Simulation summary

| formula | space group | case | functional | result |
|---|---|---|---|---|
| Cd1 Ce2 Pb1 Pt2 | Cm | +3% biaxial strain in the (001) plane | DFT (PBE) | maximum distance from Ce to its first-shell neighbors 3.043 Å; lattice strain Δd/d_0 of the (001) planes -2.049 % |
| Ce2ZrO6 | Immm | - | DFT (PBE) | maximum distance from Ce to its first-shell neighbors 2.375 Å |
| Ca1 Ce1 O7 Zr2 | Imma | +1.5% biaxial strain in the (100) plane | DFT (PBE) | maximum distance from Ce to its first-shell neighbors 2.611 Å; lattice strain Δd/d_0 of the (100) planes -0.931 % |